Simulation summary

r2SCAN+rVV10//rev-vdW-DF2 gives conversion of surface-bound Ir(N,N′-dimethylacetamidinato)(CO)<sub>2</sub> into Ir(CH<sub>3</sub>NC(CH<sub>3</sub>)NCH<sub>2</sub>)(CO)<sub>2</sub>* and an adsorbed H atom on a (111) iridium surface with a coadsorbed C<sub>2</sub>H<sub>5</sub> layer of 5.0 per nm² (1.61 nm² cell, Me-amd: N,N'-dimethylacetamidinate) (remark: the same calculation in rev-vdW-DF2 missed its lab check on clean surfaces' barriers) an activation barrier from the adsorbed reactant of 1.04 eV, an energy of the transition state relative to the gas-phase reactant of -0.93 eV and an energy of the transition state less that on the clean surface, both relative to the gas of 2.63 eV.

LAK ΔSCF on r2SCAN geometries predicts that an O atom (of a hydroxyl; neighbours Zn at 2.08 Å (which has 3 O), In at 2.15 Å (6 O), In at 2.43 Å (6 O); H at 0.968 Å; 0.97 Å from the defect) at interstitial H (charge -1; as a hydroxyl; nearest metals Zn at 2.5 Å, In at 2.6 Å, In at 2.7 Å, In at 2.7 Å and In at 2.7 Å) in amorphous InGaZnO<sub>4</sub> generated with a cooling rate of 3 K/ps (remark: a learned potential made the glass; metals trap two of the electrons, and in HSE06 such forms are almost never as stable as charge +1; includes a lasting rearrangement of the glass; without the cell's charged background, about 0.2 eV higher per unit of positive charge) has a core-level O 1s binding-energy shift (relative to its element's mean in the defect-free film) of 1.63 eV.

transition-state theory on r2SCAN+rVV10 gives the reaction O-SiHCl2* + H2O2 → O-SiHCl(OOH)* + HCl (co-reactant's ligand exchange; following O-H* + SiHCl3 → O-SiHCl2* + HCl; the grafted Si is bonded to one O of the surface) on α-cristobalite SiO2(101) with 4.9 single silanols per nm² (1.63 nm² cell) (remark: this method missed its lab check on barriers; a higher saddle may lie on the way) a log10 of the rate of crossing the barrier in s⁻¹ (from the gas at 1 Torr, per free site, 100 °C) of 1.7, a log10 of the rate of crossing the barrier in s⁻¹ (from the gas at 1 Torr, per free site, 200 °C) of 1.2, a log10 of the rate of crossing the barrier in s⁻¹ (from the gas at 1 Torr, per free site, 300 °C) of 0.9, a log10 of the rate of crossing the barrier in s⁻¹ (from the gas at 1 Torr, per free site, 400 °C) of 0.7, a log10 of the rate constant of crossing the barrier in s⁻¹ (from the adsorbed state, 100 °C) of 5.0 and a log10 of the rate constant of crossing the barrier in s⁻¹ (from the adsorbed state, 200 °C) of 6.2.

r2SCAN+rVV10 gives atomic N adsorbed on AlN(10-10), with one F on each top Al and one H on each top N (coverage of 1.08 nm⁻²) (remark: a bond of the surface opens) a deformation energy of the surface of 5.88 eV, an interaction energy of the deformed adsorbate and surface of -7.74 eV, a nonlocal dispersion term of the adsorption energy of -0.10 eV, a zero-point energy change on adsorption of 0.13 eV and a highest harmonic wavenumber of the adsorbate of 1199 cm-1.

r2SCAN+rVV10//rev-vdW-DF2 gives Al(C<sub>2</sub>H<sub>5</sub>)<sub>3</sub>* dissociation to Al(C<sub>2</sub>H<sub>5</sub>)<sub>2</sub>* and C<sub>2</sub>H<sub>5</sub>* on the Al-terminated θ-CuAl<sub>2</sub>(001) surface at a precoverage of 6.2 C<sub>2</sub>H<sub>5</sub> nm⁻² (slab cell with a surface area of 1.46 nm²) (remark: the same calculation in rev-vdW-DF2 missed its lab check on clean surfaces' barriers; the layer has a lower arrangement that the search missed; the surface itself rearranges; the layer rearranges into a higher form than its reference, and a lower one may exist) an energy of the transition state relative to the gas-phase reactant of 1.10 eV.

DD-r2SCAN predicts that a silicon dopant on an yttrium site adjacent to a native oxygen interstitial in cubic Y<sub>2</sub>O<sub>3</sub> [#206] (lowest formation energy configuration for each q) (remark: not checked against measurements) has a transition level above valence band (+1/-1) of 2.43 eV, a pressure coefficient of the transition level's height above the valence band (+1/-1) of 23 meV/GPa and a pressure coefficient of the transition level's depth below the conduction band (+1/-1) of 6 meV/GPa.

PBEsol on HSE06 geometries predicts that Fe on Ga's site next to Hf on Ga's site in β-Ga2O3 [C2/m] (charge +1, spin 5/2, on the Ga site with 6 O at a mean 2.00 Å and the Ga site with 6 O at a mean 2.00 Å, about C1 symmetry, nucleus: Ga with 4 O at 1.83 to 1.86 Å, 3.29 Å from the atom with the most spin) (remark: the isotropic part lacks core polarization) has an isotropic ⁶⁹Ga hyperfine coupling a of 9.52 MHz and an axial ⁶⁹Ga hyperfine coupling b (A∥ = a + 2b) of 1.01 MHz.

r2SCAN meta-GGA gives an additional Sc atom in carbon-doped oxide (SiCOH) with one methyl per Si atom (q = +1, average of the lowest-energy sites of the cells) (remark: the glass is a bond-switching model) a Bader charge of Sc of 2.07 e and a net spin moment of 0.0 μB.